{"compound": "B2C2Hf2Zr", "space_group": "R3m, no. 160", "method": "DFT-r2SCAN", "bulk modulus B [GPa]": 240}
{"compound": "Ga2Nb3Ti3", "space_group": "R32, no. 155", "method": "DFT-PBEsol", "bulk modulus B [GPa]": 150}